With r²SCAN+rVV10, we obtain for the reaction Si2H5* → SiH2* + SiH3* (decomposition of an adsorbed fragment; the group's SiH3 moves to a surface Ge atom that is three or more bonds from its site, and its Si atom bonds to a surface Ge atom that is two bonds from its site) at the two atoms of one dimer (Ge-Si2H5 and Ge-H) on (001)-(2×1) surface of Ge, clean away from the reaction site (A = 2.56 nm² per surface cell) (remark: other bonds change too; the reference surface relaxed to a lower form) a distance between Si and Ge at the transition state, the shorter of two bonds the reaction forms of 2.52 angstrom, a TS bond distance Si-Ge, longer of the two bonds formed in the reaction of 3.04 angstrom, a TS bond length of the Si–Si bond that is cleaved of 3.29 angstrom and a lower limit of the transition-state imaginary frequency of 115 1/cm.